DFT results

monoclinic Hf4Ni3Au in Pm, No. 6 by r²SCAN -> formation enthalpy -0.48 eV atom⁻¹
rhombohedral PdNi3GeSi3 in R3, No. 146 by r²SCAN -> formation enthalpy -0.25 eV atom⁻¹
monoclinic Pt2Pd5 in C2/m, No. 12 by SevenNet-l3i5 (machine-learned potential) -> formation enthalpy -0.03 eV atom⁻¹
orthorhombic ZrTi5O8 in Cmmm, No. 65 by r²SCAN -> formation enthalpy -3.04 eV atom⁻¹